Simulation summary

[MN15-L] sodium hydride (NaH) (space group P63/mmc): calculated electronic band gap = 2.9 eV